Task: estimate the PET-OMat-S (machine-learned potential) result for NiLi$_6$ in #166 (remark: without LO-TO splitting).
Answer: highest Γ-point phonon frequency 393 cm-1